{"compound": "Al₂LaO₆Y", "space_group": "P4/mmm", "system": "1 + 1 superlattice", "method": "DFT-LDA", "remark": "doubtful", "mh* (harmonic average over directions) [m_0]": 0.836}
{"compound": "Ti2Ru3Sb2", "space_group": "R3m", "method": "MVS", "mh* (harmonic average over directions) [m_0]": 0.769}
{"compound": "Cd4MgHgSe4Te2", "space_group": "Pmm2", "system": "1 + 1 superlattice", "method": "PBEsol+D3", "mh* (harmonic average over directions) [m_0]": 0.210}
{"compound": "H₆MgSr₂", "space_group": "P-3m1", "method": "rSCAN", "remark": "doubtful", "mh* (harmonic average over directions) [m_0]": 0.559}
{"compound": "Mg2Zn2SSe3", "space_group": "Cm", "method": "GLLB-SC", "mh* (harmonic average over directions) [m_0]": 0.426}
{"compound": "CsO₂Sc", "space_group": "R-3m", "method": "PBEsol+U", "mh* (harmonic average over directions) [m_0]": 0.972, "shear modulus (VRH average) [GPa]": 57.84, "polycrystalline Young's modulus (Hill) [GPa]": 146.1, "elastic constant C11 [GPa]": 222.7, "elastic constant C12 [GPa]": 67.73, "elastic constant C13 [GPa]": 35.11}
{"compound": "AuAlS2", "space_group": "P3m1", "method": "GGA-PBEsol", "mh* (harmonic average over directions) [m_0]": 0.510, "largest normal-mode wavenumber at the simulation cell's Brillouin-zone center [1/cm]": 454.6}
{"compound": "LiNbFeSn", "space_group": "F-43m", "method": "r²SCAN", "mh* (harmonic average over directions) [m_0]": 0.862}